First-principles data

crystal & case & functional & remark & energy relative to the most stable structure found for this film [meV per cation] \\
\hline
unsupported (110) nanosheet comprising 6 cationic layers of t-Hf$_{0.5}$Zr$_{0.5}$O$_{2}$ (P42/nmc) & indexed on a 3.6 × 3.6 × 5.2 Å cell, Hf and Zr in alternate planes, with 1 × (O added as a peroxide) on each face per 26 Å² cell & r²SCAN+rVV10 & not checked against measurements; it may have no barrier to the lower form; only metastable & 134 \\